DFT results

When LiAlPo2 (I-42d) is calculated with HSEsol, the calculated direct band gap is 2.04 eV, the density ρ is 5.84 g/cm^3 and the decomposition energy (negative if stable) is -26 meV per atom.
We ran r²SCAN on LiB3C (P4/mbm) and found that its formation enthalpy is -0.22 eV per atom.
When NbCo3 (P63/mmc) is calculated with r²SCAN, the calculated energy band gap is 0.00 eV.
We ran HSE on Li3PO2F4 (Amm2) and found that its mean atomic volume is 12.6 Å3/atom.
When LaPt5Sn (R-3m) is calculated with r²SCAN, the mean atomic volume is 18.8 Å3/atom.
When BaSiH2 (Pnma) is calculated with GGA-PBEsol, the magnetization M is 0.00 Bohr magnetons per atom.
When LuOF (P42/mmc) is calculated with r2SCAN+rVV10, the density ρ is 9.51 g/cm^3, the decomposition energy (negative if stable) is 74 meV per atom and the cohesion energy is 6.90 eV per atom.
We ran r²SCAN on VO2 (Pbca) and found that its largest site-resolved magnetic moment is 0.81 μ_B, its magnetisation μ0M is 0.38 T, its magnitude of the spin polarisation of the Fermi-level density of states is 100 % and its energy change from FM to the most stable non-FM ordering is 34 meV per magnetic atom.
We ran GGA-PBE on Os8IrB (P-6m2) and found that its formation enthalpy is -0.03 eV per atom.
When Ruddlesden-Popper Ba2SnO4 is calculated with HSE, the calculated direct band gap is 4.81 eV, the density ρ is 6.64 g/cm^3 and the decomposition energy (negative if stable) is -31 meV per atom. Experimentally, Ba2SnO4 (I4/mmm) has a density of 6.4 g/cm³ (nanostructure, experimental, nanocrystalline powder, hydrostatic in toluene).
When Lu2Mn3FeB4 (P42/mcm) is calculated with r²SCAN, the mean atomic volume is 11.6 Å3/atom.
We ran HSE on GaSi2Se (P-3m1) and found that its calculated energy band gap is 1.54 eV.